DFT results

| formula | space group | system | functional | remark | result |
|---|---|---|---|---|---|
| Mg2ZnCl6 | C2/m | +2% biaxial strain in the (100) plane | SevenNet-0+D3(BJ) (machine-learned potential) | - | strain energy 2.328 meV atom⁻¹; avg. in-plane stress (+ = tension) 0.790 GPa |
| MnCoNi₂ | Pmmm, orthorhombic | -1.5% [001] uniaxial strain | CHGNet 0.3.0 (machine-learned potential) | - | strain energy 1.117 meV atom⁻¹; uniaxial normal stress (compression negative) -2.331 GPa |
| WHfO₄ | Cmmm, orthorhombic | +1.2% equibiaxial strain in (001) | MACE-MPA-0 (machine-learned potential) | doubtful: it relaxed to a cell whose proportions differ from the given one's by over 8% | strain energy 2.635 meV atom⁻¹; avg. in-plane stress (+ = tension) 2.760 GPa |
| WMoGeSi3 | Amm2 | -0.75% uniaxial strain along [010] | GGA-PBE | - | strain energy 1.020 meV atom⁻¹; uniaxial normal stress (compression negative) -3.154 GPa |